{"compound": "elementary step CH3C(CH2)C(CH2)(CH3)O* + * → CH3C(CH2)(O)C(CH2)CH2* + H* on Ru(10-11)", "method": "r2SCAN+rVV10//rev-vdW-DF2", "remark": "the same calculation in rev-vdW-DF2 missed its lab check", "forward barrier Ea,fwd, referenced to the adsorbed reactant [eV]": 0.38}
{"compound": "the reaction MoO2I* → MoOI* + O* on Mo(110)", "method": "r2SCAN+rVV10//rev-vdW-DF2", "remark": "the same calculation in rev-vdW-DF2 missed its lab check; a bond is so stretched that an adsorbate may be little more than its pieces; the saddle has no imaginary mode on a rigid slab; an earlier saddle may be higher", "forward barrier Ea,fwd, referenced to the adsorbed reactant [eV]": 0.30}